First-principles data

Q: What does DFT (r2SCAN) give for Ti<sub>8</sub>C<sub>3</sub>N (P6<sub>3</sub>mc)?
A: The d<sub>NN</sub>(Ti–C) is 2.07 Å and the d<sub>NN</sub>(Ti–N) is 2.09 Å.

Task: estimate the r²SCAN+U result for CrP<sub>4</sub>O<sub>11</sub> (P-1).
Answer: d<sub>NN</sub>(P–O) 1.45 Å and d<sub>NN</sub>(Cr–O) 2.02 Å